## (101) surface of α-cristobalite SiO2 with 4.9 Q³ silanols per nm², reaction Si-O-H* + SiH(NMe2)3 → Si-O-SiH(NMe2)2* + HNMe2 (next cycle's ligand exchange; following O-H* + SiCl4 → O-SiCl3* + HCl and then O-SiCl3* + H2O → O-SiCl2(OH)* + HCl and then O-SiCl2(OH)* + H2O → O-SiCl(OH)2* + HCl and then O-SiCl(OH)2* + H2O → O-Si(OH)3* + HCl; the grafted Si is bonded to one O of the surface), slab area 1.63 nm² per cell
HSE06-D3(BJ)//r2SCAN+rVV10 results
computed gap of the thin slab with its surface states (before the step): 7.65 eV
highest occupied level of the slab (before the step, relative to vacuum): -8.90 eV
lowest unoccupied level of the slab (before the step, relative to vacuum): -1.25 eV
computed gap of the thin slab with its surface states (after the step, with any gaseous product gone): 4.76 eV
highest occupied level of the slab (after the step, with any gaseous product gone, relative to vacuum): -6.06 eV
lowest unoccupied level of the slab (after the step, with any gaseous product gone, relative to vacuum): -1.29 eV